| Formula | Symmetry | System | Functional | Remark | Result |
|---|---|---|---|---|---|
| β-Si3N4(0001) with 6.0 NH2 and 6.0 NH per nm² | - | reaction N-H* + InEt3 → N-InEt2* + C2H6 (first ligand exchange), 1.50 nm² cell | transition-state theory on HSE06-D3(BJ)//r²SCAN+rVV10 | r2SCAN+rVV10 missed its lab check on barriers | log10 of the first-order rate constant in s⁻¹ for barrier crossing from the adsorbed state at 100 °C -3.7; log10 of the first-order rate constant in s⁻¹ for barrier crossing from the adsorbed state at 200 °C -0.2; log10 of the first-order rate constant in s⁻¹ for barrier crossing from the adsorbed state at 300 °C 2.1; log10 of the first-order rate constant in s⁻¹ for barrier crossing from the adsorbed state at 400 °C 3.7 |
| shorted FeCAP made of (001)-oriented Pca21 Hf0.5Zr0.5O2 and W(110) electrodes | - | 8 cation planes thick, ordered alloy, bcc W strained to fit the film, abrupt single-domain model, polarization counted from cubic fluorite, with Sr in place of all the outermost cations and 1 O removed for each outermost cation at its top interface, polarized toward the top interface, planes counted from the interface that the polarization points away from | r²SCAN+rVV10 | not checked against measurements; the film became distorted at an interface | out-of-plane polar displacement of cations relative to anions in cation layer 2 0.32 Å; out-of-plane polar displacement of cations relative to anions in cation layer 3 0.34 Å; out-of-plane polar displacement of cations relative to anions in cation layer 4 0.35 Å; out-of-plane polar displacement of cations relative to anions in cation layer 5 0.35 Å; out-of-plane polar displacement of cations relative to anions in cation layer 6 0.38 Å; out-of-plane polar displacement of cations relative to anions in cation layer 7 0.19 Å |
| diamond cubic Si | Fd-3m | Au on Si's site next to interstitial Si, net spin 1 μB at charge 0 and 0 μB at charge -1, in a metastable form at charge -1 | HISS | it has rearranged away from the named sites; one charge is never the lowest (negative U); such barriers missed their lab check, and real ones can be far lower | classical activation energy for electron capture at charge 0, from the CC diagram 0.00 eV; Marcus-theory energy barrier to electron capture, initial charge 0 0.00 eV |
| the second intermediate in the aqueous cleavage of the Si-O bond of Si(OSiH3)(OH)2-OSiH3 (a cluster model of SiO2) by acid hydrolysis with H3O⁺ | - | 4 further explicit waters, etchant at 1 mol/L, associative path; at this point: adduct | ωB97M-V/SMD//B3LYP-D4 | - | bond order (Wiberg) of the Si–O linkage to the departing fragment 0.68; partial charge on the central Si from IAO population analysis 1.88 e; IAO atomic charge on the departing O atom -1.02 e |
| initially clean GaAs(110) after adsorption of 13.3 H atoms per nm² | - | surface unit cell of 1.35 nm² | HSE06//r²SCAN+rVV10 | a rebuilt layer, which a real surface needn't reach; r2SCAN+rVV10 missed its lab check on level shifts | ΔE_vac vs. the unmodified surface (referenced to the potential deep in the slab) -0.52 eV |
| amorphous In-Ga-Zn-O (In:Ga:Zn = 2:1:1) | - | 10 O atoms (those within 4 Å of the defect) at interstitial H (charge -1; as H on metal; nearest metals In at 1.8 Å, In at 2.7 Å, Zn at 2.8 Å, Zn at 2.9 Å and Zn at 3.5 Å) | r²SCAN | not checked against measurements; a learned potential made the glass; usually not the lowest form at this charge; without the cell's charged background, about 0.2 eV higher per unit of positive charge | mean O 1s binding energy shift in the initial-state approximation, relative to the same atoms without the defect -0.03 eV |
| COOH on the (100) surface of iridium | - | - | rev-vdW-DF2 | - | d_min(O–Ir), adsorbate O to surface Ir 2.13 Å; d_min(C–Ir), adsorbate C to surface Ir 1.99 Å; maximum O-C bond length within the adsorbate 1.33 Å; O–H bond length in the adsorbate 0.98 Å |
| amorphous Ga-Zn oxide (Ga:Zn = 1:2) | - | Zn atom (bonded to 5 O; 3.88 Å from the defect) at an O vacancy with one H 2.8 Å away (charge -1; as H on metal; the missing O was bonded to 3 Ga; the metals nearest to the vacant site are Ga at 1.5 Å, Ga at 1.6 Å, Ga at 2.5 Å, Zn at 3.3 Å and Zn at 3.7 Å) | HSE06 on r²SCAN geometries | such values missed their lab check; a learned potential made the glass; metals trap two of the electrons, and in HSE06 such forms are almost never as stable as charge +1 | ⁶⁷Zn quadrupole coupling constant (C_Q) 33.7 MHz |